Simulation summary

According to HISS, an O vacancy with Mg in place of Hf beside it near the interface of monoclinic HfO2(001) on amorphous SiO2 (defect depth 0.7 Å from interface 1, host m-HfO2) (remark: one site in one model; the same calculation in HSE06 missed its lab check) has a (0/-1) charge transition level above the VBM of monoclinic HfO2 of 5.81 eV.